{"formula": "gaseous GaMe2(iPr-amd)", "case": "name: (N,N'-diisopropylacetamidinato)dimethylgallium", "xc": "ωB97X-D3(BJ)", "zero-point vibrational energy (ZPVE) [eV]": 8.650}